Computed values

r2SCAN gives LaSnOS2 [P4/nmm] a permittivity at 633 nm (ε1) of 5.1 and a permittivity at 633 nm (ε2) of 5.2. r2SCAN gives Sc4AsSe2 [Cmcm] an electrons per atom (filled shells, Se 4p) of 4.7 and a band centre from the Fermi level (filled shells, Se 4p) of -5.23 eV. r2SCAN predicts that Nb3WMo [C2/m] has a mean Bader charge (Nb) of 0.38 e, a mean Bader charge (W) of -0.67 e and a mean Bader charge (Mo) of -0.47 e. r2SCAN predicts that Y3Hf3CoTe2 [P-62m] has an absorption of a small sphere in water (400 to 700 nm) of 14 μm²/μm³ and an absorption of a small sphere in water (700 to 1350 nm) of 6.3 μm²/μm³.